Calculated properties

| Crystal | Space group | System | Functional | Remark | Result |
|---|---|---|---|---|---|
| gaseous Si(NH2)(NMe2)2 | - | name: amidobis(dimethylamido)silicon | CCSD(T)//ωB97X-D3(BJ) | not checked against measurements | IE_v 6.16 eV; AIE 4.97 eV; vertical electron affinity (VEA) 0.17 eV; EA_adiab 1.03 eV; vertical detachment energy of the anion 1.74 eV |
| amorphous InGaZnO_x (In/Ga/Zn molar ratio 1/1/4) | - | Zn atom (bonded to 4 O; 3.58 Å from the defect) at an O vacancy holding one H (charge -1; as H on metal; the missing O was bonded to 1 In and 3 Zn; nearest metals Zn at 1.7 Å, Zn at 1.9 Å, Zn at 2.0 Å, In at 2.4 Å and Zn at 3.6 Å) | HSE06 on r2SCAN geometries | such values missed their lab check; a learned potential made the glass; it may ionize in a larger cell; metals trap two of the electrons, and in HSE06 such forms are almost never as stable as charge +1; includes a lasting rearrangement of the glass | ⁶⁷Zn quadrupolar coupling constant C_Q 19.7 MHz |
| intermetallic OsAl | #221 | La diffusion by exchange with a vacancy, from substitutional La on the Os sublattice plus an Os vacancy, the most stable pair having La on an Al site | r²SCAN | not checked against measurements; an upper bound; activation energies built on it missed their lab check | 3D migration barrier 3.03 eV; highest saddle-point energy for solute jumps, relative to the most stable solute–vacancy pair 1.00 eV |
| reaction RuCl2(CO)3* → RuCl(CO)3* + Cl* on Ru/Si-terminated CsCl-type RuSi(110) precovered with 4.1 I per nm² | - | 0.97 nm² surface supercell | harmonic transition-state theory on RPBE//rev-vdW-DF2 | may be too fast, as any rise to the separated fragments isn't counted | log₁₀ of the forward rate constant k_f (s⁻¹) at 200 °C 2.6; log₁₀ of the forward rate constant k_f (s⁻¹) at 300 °C 4.4; log₁₀ of the forward rate constant k_f (s⁻¹) at 400 °C 5.7 |
| clean Al(111) | - | intact adsorbed ZrCp(NMe2)3, θ = 0.91 nm⁻² | r2SCAN on r2SCAN+rVV10 geometries | partly dissociated, with a bond stretched by over 18% | work function after adsorption 2.87 eV |
| monoclinic gallia | - | defect pair of a C substitutional on O and a Si substitutional on Ga, charge 0, spin 1/2, on the Ga site with 4 O at a mean 1.84 Å and the O site with 3 Ga at a mean 1.87 Å, about C1 symmetry, nucleus: O with 3 Ga at 1.85 to 1.94 Å, 2.97 Å from the atom with the most spin | DD-PBE0 on HSE06 geometries | - | isotropic part of the ¹⁷O hyperfine tensor -10.2 MHz; A_dip(¹⁷O) (A∥ = A_iso + 2A_dip) -4.23 MHz; ¹⁷O NQCC 6.69 MHz; Voronoi spin population of the atom 0.029 electrons |
| wurtzite aluminum nitride | - | defect pair of a B substitutional on Al and a N monovacancy, charge state +2, Cs symmetry | HSE06 at r2SCAN's lattice | - | average distance between the defect B atom and 3 neighboring N atoms 1.526 Å |
| amorphous InGaZnO_x (In/Ga/Zn molar ratio 3/1/1) | - | O atom (bonded to 1 In, 1 Ga and 1 Zn; 3.45 Å from the defect) at interstitial H (charge -1; as H on metal; nearest metals Zn at 1.6 Å, In at 2.0 Å, In at 2.7 Å, Ga at 3.1 Å and In at 3.4 Å) | HSE06 on r2SCAN geometries | such values missed their lab check; a learned potential made the glass; usually not the lowest form at this charge | nuclear quadrupole coupling constant C_Q of ¹⁷O 5.56 MHz |
| bare (0001) surface of α-Al2O3 | - | S atom (in F3S; bonded to 3 F, and to O of the surface) of reacted SF4 (split into F3S (on O) and F (on Al)), θ = 0.73 nm⁻² | r2SCAN ΔSCF on r2SCAN+rVV10 geometries | its lab check passed, but had no case like this; other products may be lower; less sure, as electrons probably drifted into a level that the hole pulls down; functionals disagree widely | S 2p3/2 BE (vs. E_vac of the adsorbate-free surface, one-point calibration to experiment) 174.97 eV |
| AbC BcA-stacked parallel bilayer of CdI2-structured ZnCl2 on PtS2 | - | stacking listed bottom to top, anions in uppercase, layers strained to a common in-plane lattice constant | HSE06-D3(BJ) on r2SCAN+rVV10 geometries | not checked against measurements | potential step (top vacuum minus bottom vacuum) 101.6 mV |
| CCHCH2CHCCHCH2CO on Pt(111) | - | - | rev-vdW-DF2 | - | shortest interfacial C–Pt bond, adsorbate C to surface Pt 1.97 Å; maximum C–C bond distance in the adsorbate 1.53 Å; d_C–O of the adsorbed species 1.20 Å |
| initially clean monoclinic HfO2(-111) with 6.9 O per nm² each replaced by 2 Br | - | removal of one surface atom as HfBr4(g), surface unit cell of 1.31 nm² | r2SCAN+rVV10 | not checked against measurements; a rebuilt layer, which a real surface needn't reach; an upper bound | lowest removal energy found among the sites, with any ligands supplied by the surface 0.60 eV |
| initially unpassivated gold (100) surface with fluorine adsorbed to an areal density of 5.9 atoms/nm² | - | removal of one surface atom as AuF3(g), surface unit cell of 1.34 nm² | r2SCAN+rVV10 | not checked against measurements; an upper bound | lowest removal energy found among the sites, with any ligands supplied by the surface 4.37 eV |
| amorphous InGaZnO_x (In/Ga/Zn molar ratio 5/1/3) | - | Zn atom (neighbours O at 2.00, 2.01, 2.03, 2.04 and 2.48 Å; nearest metal Zn at 2.80 Å), pristine, quenched model 6 | HSE06 ΔSCF on r2SCAN geometries | not checked against measurements; a learned potential made the glass | Zn 2p BE shift vs. mean Zn BE of the defect-free film 0.06 eV |
| the reaction SiHCl3* → SiHCl2* + Cl* on Si-terminated IrSi(011) (axes b < a < c) precovered with 5.1 F per nm² | - | 1.57 nm² cell | rev-vdW-DF2 | this method missed its lab check on clean surfaces' barriers; the saddle has no imaginary mode on a rigid slab; the clean surface's value is doubtful; the saddle is mainly another motion than the bond's breaking; it binds differently on the clean surface | transition-state energy relative to that on the clean surface, both referenced to the gas phase 0.82 eV |
| TaN(001)/a-Al2O3/TaN(001) stack with 4.8 extra O atoms per nm² | - | Ta atom (bonded to 5 N at 2.05 to 2.18 Å; 2.2 Å from the defect's centre; in the electrode's outer plane) at an O vacancy (2.0 Å into the amorphous Al2O3 from the electrode's outer plane) in a stack | PBEsol ΔSCF on r2SCAN geometries | atoms' shifts narrowly missed their lab check; one small model of the interface; the stack has a lower, rebuilt form; includes a wider rearrangement of the stack | ΔBE (Ta 4f, same atom, with defect minus without) -0.25 eV; Ta 4f initial-state shift referenced to the same atom without the defect -0.18 eV; final-state component of the Ta 4f CLS vs. the same atom in the defect-free cell -0.07 eV |
| CH3CHI adsorbed on Ru(0001) precovered with 2.9 CH2CHCH2 per nm² | - | 1.02 nm² cell | RPBE//rev-vdW-DF2 | the same calculation in rev-vdW-DF2 missed its lab check on clean surfaces; an adsorbed state may be short-lived | formation energy (gas-phase references: CH4, HI, H2) 2.85 eV; E_ads − E_ads(clean surface), positive if weaker -0.48 eV |
| the transition state of the gas-phase protolysis Co(CH2CHCH2)(CO)3 + H2O2 → Co(OOH)(CO)3 + CH3CHCH2 | - | singlet path | ωB97X-D3(BJ) | - | H···C separation in the nascent bond 1.43 Å; MBO of the forming H–C bond 0.48 |
| gaseous NbCl5(PMe3) | - | name: pentachloro(trimethylphosphine)niobium | G0W0@ωB97X-D3(BJ)//ωB97X-D3(BJ) | not checked against measurements | vertical ionization energy from occupied level 13 (counted from the HOMO, degenerate levels as one) 15.7 eV; vertical ionization energy from occupied level 14 (counted from the HOMO, degenerate levels as one) 16.2 eV; vertical ionization energy from occupied level 15 (counted from the HOMO, degenerate levels as one) 18.7 eV; vertical ionization energy from occupied level 16 (counted from the HOMO, degenerate levels as one) 23.3 eV; vertical ionization energy from occupied level 17 (counted from the HOMO, degenerate levels as one) 24.3 eV; vertical ionization energy from occupied level 18 (counted from the HOMO, degenerate levels as one) 24.7 eV |
| the reaction Al(N(CH3)2)I* → AlI* + N(CH3)2* on Al/Cu-terminated η2-CuAl(001) (axes b < c < a) | - | - | RPBE//rev-vdW-DF2 | this method puts whole depositions too far uphill | energy of reaction with all species adsorbed separately 0.52 eV |
| vacuum-separated HfO2 (-111) slab containing 6 cation layers and constructed from the monoclinic structure (space group P21/c) | - | bare slab, 2 La_Hf + 1 V_O per 44 Å² cell, La in the 2nd cation layer | LDA on r2SCAN+rVV10 geometries | the same calculation in r2SCAN+rVV10 missed its lab check; includes a move of the O vacancy to the surface | seg. energy w.r.t. mid-film (negative means favorable) -0.432 eV per La |
| ditantalum nitride (Ta2N) | #162 | La substitutional on Ta, chemical-potential range limited by precipitation of the pure elements or by vacancies forming spontaneously, without other compounds as competing phases | RPBE on r2SCAN geometries | not checked against measurements | solution energy of La under Ta-rich conditions, relative to bulk La 2.85 eV; solution energy of La under N-rich conditions, relative to bulk La 1.68 eV |
| a Ti vacancy in a stack of monoclinic HfO2(010) between TiN(001) electrodes with 7.5 more O per nm² | - | 4.4 Å inside the electrode from interface 1, at a site bonded to 6 N, 9.4×10¹³ per cm² | r²SCAN | one site in one model; only its sign was checked against measurements | ΔΦ_B,n (> 0 when the effective work function increases) 0.03 eV |
| HfSiO4 | I41/amd | Mg on Si's site, in the growth that favours it most, with chemical potentials relative to the elements of -5.03 eV for Mg and -7.1 eV for Si | r2SCAN with HSE06 band edges | not converged with the cell's size; not checked against measurements | formation energy (charge -2, Fermi level at VBM) 8.43 eV; formation energy with the Fermi level at midgap 1.19 eV |